First-principles data

HSE06 gives tetragonal Si₂SnGe in P4̄m2 (remark: doubtful: it includes the strain energy of another functional's geometry) an energy of mixing from SiGe and SiSn in the F-43m structure of 41.32 meV/atom.